Computed values

Formula & System & Theory & Remark & Result \\
\hline
H-transfer step from adsorbed CH$_{2}$CHCH to the Mo(110) surface, CH$_{2}$CHCH* → CHCHCH* + H* & - & rev-vdW-DF2 & - & d(C–H) at the transition state for the bond being cleaved 1.53 Å; absolute value of the transition-state imaginary frequency, frozen slab 1060 cm⁻¹; Bader charge on the adsorbate in the transition state (net) -1.27 e; zero-point energy correction to the forward activation energy -0.14 eV \\
H-transfer step from adsorbed CH$_{3}$CNCH$_{3}$ to the Ru(10-11) surface, CH$_{3}$CNCH$_{3}$* → CH$_{3}$NCCH$_{2}$* + H* & - & rev-vdW-DF2 & - & d(C–H) at the transition state for the bond being cleaved 1.58 Å; absolute value of the transition-state imaginary frequency, frozen slab 848 cm⁻¹; Bader charge on the adsorbate in the transition state (net) -0.58 e; zero-point energy correction to the forward activation energy -0.14 eV \\
CH$_{3}$C(O)NCH$_{2}$* + O* → CH$_{3}$C(O)NCH* + OH* on Rh(111) & - & rev-vdW-DF2 & - & d(C–H) at the transition state for the bond being cleaved 1.41 Å; length of the forming H-O bond in the transition state 1.24 Å; absolute value of the transition-state imaginary frequency, frozen slab 1591 cm⁻¹; Bader charge on the adsorbate in the transition state (net) -0.99 e; zero-point energy correction to the forward activation energy -0.17 eV \\
reaction Ir(EtCp)(chd)* → Ir(cyclo[C(CHCH3)CHCHCHCH])(chd)* + H* on Ir(111) precovered with 1.2 (EtCp) per nm² & 1.61 nm² cell, chd: 1,3-cyclohexadiene & rev-vdW-DF2 & - & d(C–H) at the transition state for the bond being cleaved 1.47 Å; absolute value of the transition-state imaginary frequency, frozen slab 838 cm⁻¹; Bader charge on the adsorbate in the transition state (net) 0.11 e; zero-point energy correction to the forward activation energy -0.08 eV \\
reaction Me-amd* → CH3NC(CH3)NCH2* + H* on Co/Si-terminated CoSi(100) & Me-amd: N,N'-dimethylacetamidinate & rev-vdW-DF2 & - & d(C–H) at the transition state for the bond being cleaved 1.70 Å; absolute value of the transition-state imaginary frequency, frozen slab 603 cm⁻¹; Bader charge on the adsorbate in the transition state (net) -0.85 e; zero-point energy correction to the forward activation energy -0.15 eV \\
the reaction CH2* → CH* + H* on Cu(111) & - & rev-vdW-DF2 & - & d(C–H) at the transition state for the bond being cleaved 1.83 Å; absolute value of the transition-state imaginary frequency, frozen slab 812 cm⁻¹; Bader charge on the adsorbate in the transition state (net) -0.61 e; zero-point energy correction to the forward activation energy -0.10 eV \\
H-transfer step from adsorbed CH$_{3}$C(O)NCH$_{2}$ to the Ni(111) surface, CH$_{3}$C(O)NCH$_{2}$* → CH$_{3}$C(O)NCH* + H* & - & rev-vdW-DF2 & - & d(C–H) at the transition state for the bond being cleaved 1.64 Å; absolute value of the transition-state imaginary frequency, frozen slab 861 cm⁻¹; Bader charge on the adsorbate in the transition state (net) -0.67 e; zero-point energy correction to the forward activation energy -0.16 eV \\
elementary step CH$_{3}$C(CH$_{2}$)C(CH$_{2}$)CH$_{2}$* + * → CH$_{2}$C(CH$_{2}$)C(CH$_{2}$)CH$_{2}$* + H* on RuAl(100) with Al termination & - & rev-vdW-DF2 & the barrier may be too low, as DFT didn't follow the whole path & d(C–H) at the transition state for the bond being cleaved 1.85 Å; absolute value of the transition-state imaginary frequency, frozen slab 375 cm⁻¹; Bader charge on the adsorbate in the transition state (net) -2.32 e; zero-point energy correction to the forward activation energy -0.14 eV \\
the reaction CH3CHCH3* → CH3CCH3* + H* on Si-terminated C54-TiSi2(111) & - & rev-vdW-DF2 & - & d(C–H) at the transition state for the bond being cleaved 1.78 Å; absolute value of the transition-state imaginary frequency, frozen slab 705 cm⁻¹; Bader charge on the adsorbate in the transition state (net) -1.17 e; zero-point energy correction to the forward activation energy -0.16 eV \\